(-111) surface of monoclinic HfO2, originally clean, then Br-substituted (O replaced by 2 Br, 3.1 per nm²), recoil ejection of HfBr2 from the surface, kick along the outward normal to the group HfBr2 as a whole with ligands that it shared with its neighbours, which has 4 Hf-O and 3 Br-Hf bonds to the surface and whose Hf lies 2.50 Å below the highest atom, 1.31 nm² cell at 0 K, one trajectory after a recoil of 30.62 eV by r2SCAN molecular dynamics => increase in potential energy at t = 13.89 fs 2.35 eV, increase in potential energy at t = 25.18 fs 4.97 eV, increase in potential energy at t = 39.43 fs 7.76 eV, increase in potential energy at t = 54.51 fs 10.06 eV, increase in potential energy at t = 70.46 fs 12.46 eV, increase in potential energy at t = 90.18 fs 15.21 eV